Simulation summary

HSE run on wurtzite AlN [P63mc], vacancy of Al, charge -2, spin 1/2, about Cs symmetry, nucleus: N with 3 Al at 1.79 to 1.80 Å, 3.48 Å from the atom with the most spin, mean of 2 alike finished: local p-channel spin population (PAW-sphere projection) = 0.021 electrons
r²SCAN run on monoclinic GaInO4Zn [P2/m, #10], missing O atom, cations ordered, O site, first shell of 3 In + 1 Zn with mean distance 2.12 Å, m_tot = 1 μB at q = +1 and 0 μB at q = 0, metastable (not lowest-energy) state at q = 0 (remark: one charge is never the lowest (negative U); such energies were too low in their lab check) finished: vertical optical ionization energy, electron to the conduction band, initial charge state 0 = 1.41 eV, vertical photoluminescence energy for hole capture at charge 0 = 0.38 eV